| Crystal | Symmetry | System | Functional | Remark | Static dielectric constant |
|---|---|---|---|---|---|
| Ba4SeS2Te | Pmmm | - | r2SCAN | - | 16 |
| LiZn2GaS4 | I-42m | - | r2SCAN | - | 8 |
| NaBa2AgBr6 | R3 | - | r2SCAN+D3(BJ)-ATM | - | 7 |
| BaScAgSe₃ | Cmcm, orthorhombic | - | r2SCAN | - | 25 |
| CdPbF₆ | R3̄, rhombohedral | - | r2SCAN | - | 7 |
| CdSiN2 | I-42d | - | SOGGA | - | 11 |
| Sr₅MgS₆ | C2/m, monoclinic | using the Ca₅MgS₆ cell parameters | r2SCAN | - | 10 |
| ordered Na₀.₅Li₀.₅ScTe₂ | I4̄, tetragonal | - | r2SCAN+D3(BJ) | - | 8 |
| Rb₂PdF₃Br | Amm2, orthorhombic | - | r2SCAN | - | 6 |
| KNbS₃ | R3̄, rhombohedral | - | r2SCAN+D3(BJ) | - | 12 |
| CdAlSbSe | R3m, rhombohedral | using the CdAlSbS cell parameters | r2SCAN | doubtful | 10 |
| SrZnO2 | Pnma | - | r2SCAN | - | 13 |